hexagonal WRu3 [P6_3/mmc, hexagonal]; PET-MAD scaled to r²SCAN, in a cluster expansion on structures that the potential relaxed and DFT didn't; order–disorder Tc (MLIP cluster expansion, rescaled to DFT) 1190 K; complete disordering temperature (MLIP-based cluster expansion, scaled to DFT) 1210 K; antisite concentration at 1000 K from a DFT-scaled cluster expansion of a machine-learned potential 3.8 %; DFT-scaled ordering energy (ML potential cluster expansion) 67 meV per atom
B2 NiBe; PET-OMATPES scaled to r²SCAN, in a cluster expansion on structures that the potential relaxed and DFT didn't (remark: or higher); order–disorder Tc (MLIP cluster expansion, rescaled to DFT) 4000 K; complete disordering temperature (MLIP-based cluster expansion, scaled to DFT) 4000 K
Heusler Co2MnSb [Fm-3m, cubic], pair: Co Mn; PET-OMATPES scaled to r²SCAN, in a cluster expansion on structures that the potential relaxed and DFT didn't (remark: or higher); order–disorder Tc (MLIP cluster expansion, rescaled to DFT) 4000 K; complete disordering temperature (MLIP-based cluster expansion, scaled to DFT) 4000 K